* clean (010)-oriented NiSi surface (Pnma convention, b shorter than a and c), F atom (in FSi; bonded to Si) of reacted SiF2 (split into FSi (on Ni and Si) and F (on Si)), coverage 0.89 × 10¹⁴ cm⁻²: r2SCAN ΔSCF on r2SCAN+rVV10 geometries (remark: not checked against measurements; the thin slab distorts; the surface is metastable, as it has a lower form; other products may be lower) F 1s core-electron binding energy shift (ΔCEBE) relative to F bound to Si in an isolated SiF₂ molecule once the adsorbate-free substrate's work function is added -3.48 eV, initial-state contribution to the F 1s core-level shift relative to F bonded to Si in gas-phase SiF₂, with the work function of the adsorbate-free surface added -0.59 eV, core-hole screening part of the F 1s CLS relative to F bonded to Si in an isolated SiF₂ molecule, with the pre-adsorption surface work function added to the binding energy -2.89 eV
* AgAuZn₂ (#225): PBEsol + Boltzmann transport with electron-phonon scattering (remark: the same calculation in r2SCAN missed its lab check) phonon contribution to the electrical resistivity at 295 K 6.37 uOhm cm, electron mean free path at 295 K, ρλ/ρph 13.2 nm
* amorphous Ga-Zn oxide (Ga:Zn = 2:1), Ga atom (neighbours O at 1.91, 1.92, 2.11 and 2.17 Å; H at 1.54 Å; nearest metal Ga at 2.83 Å; 1.54 Å from the defect) at an O vacancy holding one H (charge -1; as H on metal; the missing O was bonded to 3 Ga; nearest metals Ga at 1.4 Å, Ga at 1.6 Å, Ga at 2.2 Å, Ga at 3.4 Å and Zn at 3.4 Å): LAK ΔSCF on r2SCAN geometries (remark: not checked against measurements; a learned potential made the glass; metals trap two of the electrons, and in HSE06 such forms are almost never as stable as charge +1; without the cell's charged background, about 0.2 eV higher per unit of positive charge) XPS chemical shift ΔEb of the Ga 2p level relative to its mean in the defect-free film 0.08 eV
* a shorted capacitor of wurtzite Al0.67Sc0.33N (0001) between C-ended TaC(111) electrodes, 8 cation planes thick, ordered alloy with zigzag chains of the rarer cation, rock-salt TaC strained to fit the film, abrupt single-domain model, planes counted from the interface that the polarization points away from: r2SCAN+rVV10 (remark: not checked against measurements) layer-resolved out-of-plane cation–anion polar shift (cation layer 7) 0.50 Å, layer-resolved out-of-plane cation–anion polar shift (cation layer 8) 0.53 Å
* lithium- and scandium-codoped wurtzite ZnO, with 16.7% and 16.7% of cation sites occupied, respectively, single-domain, fully relaxed Zn₃₂Li₈Sc₈O₄₈ supercell, one special quasi-random structure: LDA (remark: not checked against measurements) e33 2.27 C m⁻², e31 -0.61 C m⁻², e15 -0.43 C m⁻², e31,f -2.28 C m⁻²
* V_Ga + H near the interface of an amorphous SiO₂ film on amorphous InGaZnO₄, depth in a-InGaZnO₄ = 2.6 Å, relative to interface 1: HSE (remark: one site in one model) net spin moment, q = 0 0.00 μB, length of the shortest bond formed by the H atom, with O, charge state 0 0.972 Å, intrinsic atomic orbital (IAO) partial charge of H in charge state 0 0.40 e
* gas-phase electron-impact dissociative ionization e + CF₂ClCF₂Cl → CF₂ClCFCl⁺ + F + 2e, parent molecule: 1,2-dichlorotetrafluoroethane: B2GP-PLYP-D3(BJ)//ωB97X-D3(BJ) (remark: this method's mean absolute error is over its lab check's limit) thermochemical threshold Eth(0 K) 13.51 eV
* amorphous In-Ga-Zn oxide (In:Ga:Zn = 2:1:1), O atom (bonded to 1 In and 3 Ga at 2.00 to 2.14 Å), defect-free, quenched sample 4: r²SCAN (remark: such values missed their lab check; a learned potential made the glass) ¹⁷O NMR quadrupolar coupling parameter C_Q 2.10 MHz, asymmetry parameter of the nuclear quadrupole interaction 0.56
* Ru (ruthenium metal) (#194), free-standing wire, 0.94 nm across and running along [101̄0],, temperature 300 K, axial current flow, 24 atoms in the 1D unit cell: RPBE on rescaled r2SCAN geometries (remark: not checked against measurements; functionals differ widely on its moments) ballistic electrical conductance for a chemical potential shift of -0.2 eV 7.44 G₀, ballistic electrical conductance for a chemical potential shift of -0.1 eV 6.68 G₀, ballistic electrical conductance for a chemical potential shift of +0.1 eV 6.68 G₀, ballistic electrical conductance for a chemical potential shift of +0.2 eV 6.07 G₀
* EtSH adsorbed on a free monolayer of h-BN, adsorbed without dissociation, 0.74/nm²: ωB97M-V//r2SCAN+rVV10 (remark: not checked against measurements) binding energy to the surface (negative if bound) -0.36 eV
* x = 1.5 composition of a-SiOₓ modeled by Si₄₄O₆₆, one H2O molecule, saddle point at a single cell's diffusion bottleneck, in an Si8O6 ring, centered 2.11 Å from the closest atom of the guest-free glass, closest contact d(H–O) = 1.64 Å: r2SCAN+rVV10 (remark: the glass is a bond-switching model) rigid-host harmonic ω_max of the guest 3660 cm⁻¹, rigid-host harmonic frequency ω of guest mode 2 (in descending order of frequency) 3570 cm⁻¹, guest harm. vib. freq. (3rd highest, glass fixed) 1590 cm⁻¹, 4th highest guest harmonic frequency in the frozen-host approximation 680 cm⁻¹, 5th highest guest harmonic frequency in the frozen-host approximation 560 cm⁻¹, 6th highest guest harmonic frequency in the frozen-host approximation 550 cm⁻¹
* a 3-atom Pt cluster on a free monolayer of MoS2, with one top S in 16 missing, lowest form found, unreacted with the surface: rev-vdW-DF2 (remark: the same calculation in r2SCAN+rVV10 missed its lab check; each separated part has a vacancy of its own) −E_form per atom of the adsorbed cluster, relative to isolated adatoms (positive = stable) -1.18 eV, ΔE for detaching one adatom to infinite separation on the surface -1.25 eV
* gas-phase dissociation MoCpH(CO)3⁻ (rearranged) → MoCp(CO)3 + H⁻: ωB97M-V//ωB97X-D3(BJ) (remark: not checked against measurements; far from the other functionals) energy of dissociation at 0 K 2.22 eV
* amorphous In-Ga-O with In:Ga = 1:1, In atom (bonded to 5 O; to 6 O without the defect; 2.39 Å from the defect) at an O vacancy holding two H (charge +2; as one H on metal and a hydroxyl; the missing O was bonded to 1 In and 2 Ga; nearest metals Ga at 1.8 Å, Ga at 1.9 Å, In at 2.4 Å, Ga at 3.4 Å and In at 3.8 Å): r²SCAN (remark: such values missed their lab check, which had only other elements; a learned potential made the glass) QCC C_Q for In-115 291 MHz, asymmetry parameter of the nuclear quadrupole interaction 0.39
* N₂H₄ on Si(111) whose top Si atoms each carry one CH₃, adsorbed without dissociation, 0.87/nm²: r2SCAN+rVV10 minimum non-bonding separation of adsorbate N from surface H 2.63 Å, largest change in N-H bond length on adsorption 0.002 Å, largest change in nitrogen-nitrogen bond length on adsorption -0.001 Å
* the reaction SiHF3* → SiF3* + H* on Si/Ti-terminated Ti5Si3(0001): harmonic transition-state theory on r2SCAN+rVV10//rev-vdW-DF2 (remark: the same calculation in rev-vdW-DF2 missed its lab check on barriers; run without spin, with rev-vdW-DF2's change with spin added; the program warned about an electronic state; the barrier may be too low, as DFT didn't follow the whole path; it probably has a faster way to split) log10 k_fwd (s⁻¹) at 200 °C 9.4, log10 k_fwd (s⁻¹) at 300 °C 10.1, log10 k_fwd (s⁻¹) at 400 °C 10.6, log10(k_rev/s⁻¹) at 300 °C, per site at unit coverages 0.3, reactive sticking coefficient at 300 °C (log10) 0.0